Al3InP3Sb (R3m), (11-20)-oriented surface, slab thickness = 4.1 Å by HSE06 -> surface energy σ 0.57 J/m^2
RbFeO6I (P312), (11-20) surface, 5.0 Å film by r²SCAN -> CBM depth below vacuum 5.60 eV
SnGe2 (I41/amd), Al substituting for Sn, 1 out of 10 by r2SCAN+rVV10 -> substitutional energy 0.00 eV
Pt (Fm-3m), (311) surface, 3.5 Å film by r2SCAN+SOC (remark: doubtful: it includes the strain energy of another functional's geometry) -> surface energy σ 1.97 J/m^2; vs experimental value: Pt (Fm-3m): mean surface energy 2.28 J/m² (polycrystal)
Bi2Te3-type In2Te3 (R-3m), Ca substituting for In, 1 in 14 by r2SCAN+rVV10 (remark: doubtful: the cells may differ in a second way, such as a distortion that only some of them made, so their differences needn't come from the stated change) -> unit-cell edge length c 30.12 Å, volume change per atom 3.823 %
CdBeO2 (I-42d), (110)-oriented surface, slab thickness = 9.8 Å by PET-OMat-S+D3(BJ) (machine-learned potential) -> surface energy σ 1.25 J/m^2
15R-SiC (R3m), Mo substituting for Si (site 5 of 5), x_Mo = 20% by r²SCAN -> unit cell dimension a 3.091 Å, unit-cell edge length c 39.29 Å, average distance from the dopant site to its 4 nearest neighbors 2.037 Å, volume change per atom 4.928 %
B1 TaC by PET-OMAD-S (machine-learned potential) -> ΔEf -0.69 eV per atom; vs experimental value: formation enthalpy -34 kcal/mol (298 K)